Simulation summary

[r²SCAN] Hf2NiAs in P21/m: calculated Eg = 0.00 eV
[r2SCAN+rVV10] triclinic C16H17IO3 in P-1: valence-band separation Ev1 − Ev2 = 0.01 eV
[r²SCAN] monoclinic Ca3Ir4In7 in C2/m: L* = 81, a* coordinate in CIELAB color space = 0.00, b* value = 1, C*ab = 1
[r2SCAN+rVV10] rhombohedral Ba4N2HI in R-3m: calculated minimum direct band gap = 1.34 eV, calculated band gap in the presence of spin-orbit coupling = 1.28 eV